amorphous hydrogenated silicon with 10 at.% hydrogen content (simulated as H₁₂Si₁₀₈), one Ar atom, guest at the transition state, in the ring of 11 Si forming one cell's bottleneck, centered 0.77 Å from the nearest atom of the guest-free glass, with a closest Ar–H contact of 2.27 Å
functional: r²SCAN+rVV10
remark: a learned potential made the glass
highest harmonic frequency of the guest (host atoms fixed): 260 cm-1
2nd highest harmonic frequency from the guest-only partial Hessian: 170 cm-1

amorphous organosilicate dielectric (SiCOH) with a CH₂ bridge fraction of 0.25 (model composition Si₃₂C₁₆O₄₈H₃₂), one triplet O2 molecule, static structure, most stable location in one simulation box, center-to-nearest-atom distance in undisturbed glass: 3.05 Å, shortest contact: O···H 2.65 Å
functional: r²SCAN+rVV10
remark: the glass is a bond-switching model; the search can miss sites where the gas takes an electron or reacts
highest harmonic frequency of the guest (host atoms fixed): 1630 cm-1
2nd highest harmonic frequency from the guest-only partial Hessian: 90 cm-1
3rd highest guest harmonic frequency in the frozen-host approximation: 70 cm-1
4th highest harmonic frequency of the guest (host atoms fixed): 60 cm-1
5th highest harmonic frequency of the guest (host atoms fixed): 50 cm-1
6th highest harmonic frequency of the guest (host atoms fixed): 30 cm-1

hydrogenated amorphous silicon carbonitride (a-SiCN:H, 39 at.% H, Si₃₆N₂₂C₂₈H₅₄ cell), one CO2 molecule, at the saddle point in the ring of 13 Si, 10 C and 3 N atoms forming one cell's bottleneck, centered 1.98 Å from the closest atom of the undeformed glass, with a closest contact of 2.27 Å between O and H
functional: r²SCAN+rVV10
remark: the glass is a bond-switching model; for the intact gas, which may also react with the glass
7th highest harmonic frequency of the guest (host atoms fixed): 130 cm-1
8th highest harmonic frequency of the guest (host atoms fixed): 50 cm-1

borosilicate glass with four B to 15 Si (modelled as Si30B8O72), one H2 molecule, at one cell's lowest site, centred 3.07 Å from the nearest atom of the undisturbed glass, closest contact H to O 2.75 Å, at rest
functional: r²SCAN+rVV10
remark: the glass is a bond-switching model
highest harmonic frequency of the guest (host atoms fixed): 4360 cm-1
2nd highest harmonic frequency from the guest-only partial Hessian: 240 cm-1
3rd highest guest harmonic frequency in the frozen-host approximation: 200 cm-1
4th highest harmonic frequency of the guest (host atoms fixed): 150 cm-1
5th highest harmonic frequency of the guest (host atoms fixed): 120 cm-1

glassy phosphosilicate network of composition Si₃₂P₄O₇₄ with 0.125 P atoms per Si, one He atom, static structure, most stable location in one simulation box, center-to-nearest-atom distance in undisturbed glass: 2.97 Å, shortest contact: He···O 2.98 Å
functional: r²SCAN+rVV10
remark: the glass is a bond-switching model
highest harmonic frequency of the guest (host atoms fixed): 140 cm-1
2nd highest harmonic frequency from the guest-only partial Hessian: 110 cm-1
3rd highest guest harmonic frequency in the frozen-host approximation: 70 cm-1

amorphous phase of AlN, one He atom, migration bottleneck of one amorphous cell, 4 Al and 4 N in the ring, nearest atom of the unperturbed glass 1.69 Å from the centre, shortest contact He···Al = 1.82 Å, at the saddle point
functional: r²SCAN+rVV10
remark: a learned potential made the glass
highest harmonic frequency of the guest (host atoms fixed): 910 cm-1
2nd highest harmonic frequency from the guest-only partial Hessian: 590 cm-1

hydrogen-containing amorphous carbon (36 at.% H, cell formula C₉₆H₅₄), one CO2 molecule, static structure, most stable location in one simulation box, center-to-nearest-atom distance in undisturbed glass: 2.44 Å, shortest contact: O···H 2.48 Å
functional: r²SCAN+rVV10
remark: the glass is a bond-switching model; for the intact gas, which may also react with the glass
highest harmonic frequency of the guest (host atoms fixed): 2400 cm-1
2nd highest harmonic frequency from the guest-only partial Hessian: 1350 cm-1
3rd highest guest harmonic frequency in the frozen-host approximation: 630 cm-1
4th highest harmonic frequency of the guest (host atoms fixed): 620 cm-1
5th highest harmonic frequency of the guest (host atoms fixed): 100 cm-1
6th highest harmonic frequency of the guest (host atoms fixed): 100 cm-1

hydrogen-free a-SiOC containing 9 at.% carbon (Si₄₂C₁₀O₆₄ cell), one Ne atom, static structure, most stable location in one simulation box, center-to-nearest-atom distance in undisturbed glass: 3.09 Å, shortest contact: Ne···O 3.10 Å
functional: r²SCAN+rVV10
remark: the glass is a bond-switching model
highest harmonic frequency of the guest (host atoms fixed): 70 cm-1
2nd highest harmonic frequency from the guest-only partial Hessian: 50 cm-1

sp²-bonded amorphous BN, one Xe atom, migration bottleneck of one amorphous cell, 9 B and 9 N in the ring, nearest atom of the unperturbed glass 1.52 Å from the centre, shortest contact Xe···B = 2.63 Å, at the saddle point
functional: r²SCAN+rVV10
remark: the glass is a bond-switching model; bonds of the glass change
highest harmonic frequency of the guest (host atoms fixed): 160 cm-1
2nd highest harmonic frequency from the guest-only partial Hessian: 130 cm-1

amorphous phase of InGaZnO₄, one H2 molecule, saddle-point configuration at one amorphous cell's bottleneck, nearest atom 1.51 Å from the bottleneck center in the gas-free matrix, minimum penetrant–matrix distance H–O 1.86 Å
functional: r²SCAN+rVV10
remark: a learned potential made the glass; bonds of the glass change; for the intact gas, which may also react with the glass; the gas reacts beyond the saddle
highest harmonic frequency of the guest (host atoms fixed): 3860 cm-1
2nd highest harmonic frequency from the guest-only partial Hessian: 1050 cm-1
3rd highest guest harmonic frequency in the frozen-host approximation: 850 cm-1
4th highest harmonic frequency of the guest (host atoms fixed): 770 cm-1
5th highest harmonic frequency of the guest (host atoms fixed): 680 cm-1

OSG network (SiCOH) of composition Si₃₀C₁₀O₅₅H₃₀ with a third as many CH3 groups as silicon atoms, one He atom, transition state at the bottleneck of one cell, ring of 9 Si and 9 O atoms, centered 2.13 Å from the nearest atom of the unperturbed glass, shortest contact He–H 2.21 Å
functional: r²SCAN+rVV10
remark: the glass is a bond-switching model; the top is approximate, as no saddle converged
highest harmonic frequency of the guest (host atoms fixed): 270 cm-1
2nd highest harmonic frequency from the guest-only partial Hessian: 240 cm-1

Si₄₀C₄₄H₆₀ model of a-SiC:H at 42 at% H, one Ne atom, static structure, most stable location in one simulation box, center-to-nearest-atom distance in undisturbed glass: 2.13 Å, shortest contact: Ne···H 2.15 Å
functional: r²SCAN+rVV10
remark: the glass is a bond-switching model
highest harmonic frequency of the guest (host atoms fixed): 150 cm-1
2nd highest harmonic frequency from the guest-only partial Hessian: 120 cm-1
3rd highest guest harmonic frequency in the frozen-host approximation: 70 cm-1

densified amorphous SiO2, one HF molecule, at one cell's lowest site, centred 2.47 Å from the nearest atom of the undisturbed glass, closest contact H to O 1.57 Å, at rest
functional: r²SCAN+rVV10
remark: the glass is a bond-switching model
highest harmonic frequency of the guest (host atoms fixed): 3320 cm-1
2nd highest harmonic frequency from the guest-only partial Hessian: 930 cm-1
3rd highest guest harmonic frequency in the frozen-host approximation: 690 cm-1
4th highest harmonic frequency of the guest (host atoms fixed): 250 cm-1
5th highest harmonic frequency of the guest (host atoms fixed): 180 cm-1
6th highest harmonic frequency of the guest (host atoms fixed): 120 cm-1

borophosphosilicate glass with a 3:2:14 molar ratio of boron to phosphorus to silicon (model composition Si₂₈B₆P₄O₇₅), one CO2 molecule, at one cell's bottleneck, in a ring of 5 Si, 1 B, 1 P and 7 O atoms, centred 2.19 Å from the nearest atom of the undisturbed glass, closest contact O to B 2.41 Å, at the transition state
functional: r²SCAN+rVV10
remark: the glass is a bond-switching model
7th highest harmonic frequency of the guest (host atoms fixed): 170 cm-1
8th highest harmonic frequency of the guest (host atoms fixed): 160 cm-1

amorphous SiO_x (x = 1.5) in a supercell of composition Si₄₄O₆₆, one H2 molecule, static structure, most stable location in one simulation box, center-to-nearest-atom distance in undisturbed glass: 2.84 Å, shortest contact: H···O 2.54 Å
functional: r²SCAN+rVV10
remark: the glass is a bond-switching model
highest harmonic frequency of the guest (host atoms fixed): 4350 cm-1
2nd highest harmonic frequency from the guest-only partial Hessian: 370 cm-1
3rd highest guest harmonic frequency in the frozen-host approximation: 310 cm-1
4th highest harmonic frequency of the guest (host atoms fixed): 230 cm-1
5th highest harmonic frequency of the guest (host atoms fixed): 200 cm-1
6th highest harmonic frequency of the guest (host atoms fixed): 130 cm-1

organosilicate glass (SiCOH) with two methyl groups to three Si (modelled as Si27C18O45H54), one Cl2 molecule, at one cell's bottleneck, centred 1.96 Å from the nearest atom of the undisturbed glass, closest contact Cl to H 2.62 Å, at the transition state
functional: r²SCAN+rVV10
remark: the glass is a bond-switching model; for the intact gas, which may also react with the glass; a lower path may be missing
highest harmonic frequency of the guest (host atoms fixed): 550 cm-1
2nd highest harmonic frequency from the guest-only partial Hessian: 140 cm-1
3rd highest guest harmonic frequency in the frozen-host approximation: 120 cm-1
4th highest harmonic frequency of the guest (host atoms fixed): 100 cm-1
5th highest harmonic frequency of the guest (host atoms fixed): 90 cm-1

amorphous SiOCN with 11% H (modelled as Si40O40N18C10H14), one H2O molecule, at one cell's bottleneck, in a ring of 7 Si, 2 N and 5 O atoms, centred 1.33 Å from the nearest atom of the undisturbed glass, closest contact H to O 1.40 Å, at the transition state
functional: r²SCAN+rVV10
remark: the glass is a bond-switching model; for the intact gas, which may also react with the glass
7th highest harmonic frequency of the guest (host atoms fixed): 610 cm-1
8th highest harmonic frequency of the guest (host atoms fixed): 440 cm-1

FSG dielectric (SiOF) with [F] = 7 at.% (Si₃₆F₈O₆₈), one N2 molecule, static structure, most stable location in one simulation box, center-to-nearest-atom distance in undisturbed glass: 3.18 Å, shortest contact: N···O 3.00 Å
functional: r²SCAN+rVV10
remark: the glass is a bond-switching model
highest harmonic frequency of the guest (host atoms fixed): 2500 cm-1
2nd highest harmonic frequency from the guest-only partial Hessian: 130 cm-1
3rd highest guest harmonic frequency in the frozen-host approximation: 90 cm-1
4th highest harmonic frequency of the guest (host atoms fixed): 80 cm-1
5th highest harmonic frequency of the guest (host atoms fixed): 70 cm-1
6th highest harmonic frequency of the guest (host atoms fixed): 50 cm-1

amorphous phase of Si₂N₂O, one Kr atom, static structure, most stable location in one simulation box, center-to-nearest-atom distance in undisturbed glass: 2.52 Å, shortest contact: Kr···O 2.74 Å
functional: r²SCAN+rVV10
remark: a learned potential made the glass
highest harmonic frequency of the guest (host atoms fixed): 150 cm-1
2nd highest harmonic frequency from the guest-only partial Hessian: 130 cm-1
3rd highest guest harmonic frequency in the frozen-host approximation: 110 cm-1

amorphous phase of ZrO₂, one Kr atom, transition state at a single cell's bottleneck: centre to nearest atom of the empty glass 1.12 Å, ring composition 5 Zr and 5 O, shortest guest–glass separation Kr···O 2.48 Å
functional: r²SCAN+rVV10
remark: a learned potential made the glass; bonds of the glass change; one of the path's saddles is unconfirmed, so the barrier may be too low; a lower path may be missing
highest harmonic frequency of the guest (host atoms fixed): 270 cm-1
2nd highest harmonic frequency from the guest-only partial Hessian: 130 cm-1

organosilica glass (SiCOH) with equimolar CH3 and Si (model composition Si₂₂C₂₂O₃₃H₆₆), one NH3 molecule, transition state with a closest contact of 1.97 Å between two H atoms, at the bottleneck of one cell, centered 1.61 Å from the nearest atom of the glass before insertion
functional: r²SCAN+rVV10
remark: the glass is a bond-switching model; one of the path's saddles is unconfirmed, so the barrier may be too low; a lower path may be missing; the top is approximate, as no saddle converged
highest harmonic frequency of the guest (host atoms fixed): 3590 cm-1
2nd highest harmonic frequency from the guest-only partial Hessian: 3550 cm-1
3rd highest guest harmonic frequency in the frozen-host approximation: 3450 cm-1
4th highest harmonic frequency of the guest (host atoms fixed): 1650 cm-1
5th highest harmonic frequency of the guest (host atoms fixed): 1640 cm-1
6th highest harmonic frequency of the guest (host atoms fixed): 1100 cm-1

hydrogenated amorphous silicon nitride (a-SiN:H, 20 at.% H, Si₄₄N₆₂H₂₆ supercell), one NH3 molecule, transition state at a single cell's bottleneck: centre to nearest atom of the empty glass 2.03 Å, ring composition 6 Si and 6 N, shortest guest–glass separation H···N 1.49 Å
functional: r²SCAN+rVV10
remark: the glass is a bond-switching model; for the intact gas, which may also react with the glass; a lower path may be missing
7th highest harmonic frequency of the guest (host atoms fixed): 820 cm-1
8th highest harmonic frequency of the guest (host atoms fixed): 730 cm-1
9th highest harmonic frequency of the guest (host atoms fixed): 650 cm-1
10th highest harmonic frequency of the guest (host atoms fixed): 500 cm-1
11th highest harmonic frequency of the guest (host atoms fixed): 370 cm-1

amorphous SiBCN with 8 at.% H (Si₂₈B₂₄N₅₄C₈H₁₀ model), one CH4 molecule, static geometry at the minimum-energy site of one simulation cell, centre 2.61 Å from the closest atom of the guest-free glass, closest contact H···H = 2.04 Å
functional: r²SCAN+rVV10
remark: the glass is a bond-switching model; bonds of the glass change; for the intact gas, which may also react with the glass; counted from a lower form of the glass
highest harmonic frequency of the guest (host atoms fixed): 3190 cm-1
2nd highest harmonic frequency from the guest-only partial Hessian: 3150 cm-1
3rd highest guest harmonic frequency in the frozen-host approximation: 3130 cm-1
4th highest harmonic frequency of the guest (host atoms fixed): 3020 cm-1
5th highest harmonic frequency of the guest (host atoms fixed): 1550 cm-1
6th highest harmonic frequency of the guest (host atoms fixed): 1530 cm-1

amorphous phase of Al₃O₃N, one Ar atom, static structure, most stable location in one simulation box, center-to-nearest-atom distance in undisturbed glass: 1.54 Å, shortest contact: Ar···O 2.74 Å
functional: r²SCAN+rVV10
remark: a learned potential made the glass; bonds of the glass change
highest harmonic frequency of the guest (host atoms fixed): 210 cm-1
2nd highest harmonic frequency from the guest-only partial Hessian: 190 cm-1
3rd highest guest harmonic frequency in the frozen-host approximation: 170 cm-1